In2TeS4 (I4/m) was studied in r2SCAN+rVV10, where its mass density equals 4.51 g/cm3, its E_hull (compound itself excluded from the hull) equals 48 meV per atom and its cohesive energy of the solid equals 3.38 eV per atom.

Within r2SCAN+rVV10, Ba3Zr2S7 (C2) is found to have a total magnetic moment per atom of 0.0 μB per atom.

Within r2SCAN meta-GGA, the (10-13) surface of Mg2Ir3Si (P63/mmc) is found to have an E_surf of 1.8 J/m^2.

cubic Zn3Ni4Ge (111) (Im-3m, no. 229) (spin-unpolarized) was studied in r2SCAN meta-GGA, where its E_surf equals 1.7 J/m^2.